Simulation summary

HSE06 run on Co6FePd (space group P3m1), (11-20) slab, thickness t = 3.8 Å (remark: doubtful: the run may have ended in a false, metastable or unconverged electronic or spin state) finished: density of states within about 0.2 eV of the Fermi energy = 0.138 states/eV per atom, spin polarization near the Fermi level = 19.77 %
r²SCAN run on Al2Au8Zn (space group P-1), (100) slab, thickness t = 9.0 Å (remark: doubtful: the cells may differ in a second way, such as a distortion that only some of them made, so their differences needn't come from the stated change) finished: density of states within about 0.2 eV of the Fermi energy = 0.272 states/eV per atom
r²SCAN+SOC run on Rh3TiZr2 (space group Immm), (001) slab, thickness t = 7.3 Å finished: density of states within about 0.2 eV of the Fermi energy = 0.628 states/eV per atom
r²SCAN run on InPt4 (space group Imma), (001) slab, thickness t = 13.9 Å finished: density of states within about 0.2 eV of the Fermi energy = 0.740 states/eV per atom
r²SCAN run on Ag2CuSn (space group Pmmn), (100) surface, 4.6 Å film (remark: doubtful) finished: density of states within about 0.2 eV of the Fermi energy = 0.483 states/eV per atom
SOGGA run on BiTiZn, (001)-oriented slab, ~14 Å slab cut parallel to {001} of the tetragonal parent structure, with Sb occupying the outermost Bi sites finished: density of states within about 0.2 eV of the Fermi energy = 0.629 states/eV per atom
HSE06 run on CuPd3, (0001)-oriented slab, approximately 9 Å thick, with Au on the outermost Cu sites finished: density of states within about 0.2 eV of the Fermi energy = 0.760 states/eV per atom
PBEsol run on Hf2Ta3, (001)-oriented slab, approximately 9 Å thick, {433} in cubic notation, with scandium replacing the outermost hafnium finished: density of states within about 0.2 eV of the Fermi energy = 1.152 states/eV per atom
LDA run on CoNbTi2, (110)-oriented slab, ~8 Å thick, indexed on the ordered crystal's axes, outermost Co replaced by Ir finished: density of states within about 0.2 eV of the Fermi energy = 1.082 states/eV per atom
vdW-DF-cx run on HfCuGe2 (space group P4/nmm), (100) surface, 3.8 Å film finished: density of states within about 0.2 eV of the Fermi energy = 0.449 states/eV per atom
PBEsol run on SnTi3 (space group Cmcm), (010) slab, thickness t = 10.4 Å finished: density of states within about 0.2 eV of the Fermi energy = 1.374 states/eV per atom
r²SCAN+rVV10 run on Fe4Pd2Pt3 (space group C2/m) finished: density of states within about 0.2 eV of the Fermi energy = 0.647 states/eV per atom, spin polarization near the Fermi level = -63.74 %, maximum local spin moment = 3.329 Bohr magnetons
EV93 run on Pt3Ni (space group Pmmm) finished: density of states within about 0.2 eV of the Fermi energy = 1.465 states/eV per atom, average Fermi velocity = 2.972 10⁵ m/s, spin polarization near the Fermi level = -39.07 %, maximum local spin moment = 0.865 Bohr magnetons
r²SCAN run on Co2Cu2Al (space group I4/mmm), (001) surface, 7.1 Å film finished: density of states within about 0.2 eV of the Fermi energy = 0.387 states/eV per atom, spin polarization near the Fermi level = -33.12 %, maximum local spin moment = 1.497 Bohr magnetons
PBEsol+SOC run on AsCeORu (space group P4/nmm), (101) slab, thickness t = 3.6 Å finished: density of states within about 0.2 eV of the Fermi energy = 1.794 states/eV per atom, maximum local spin moment = 0.034 Bohr magnetons
WC run on HfCu2In (space group Fm-3m), (110) surface, 4.5 Å film finished: density of states within about 0.2 eV of the Fermi energy = 0.689 states/eV per atom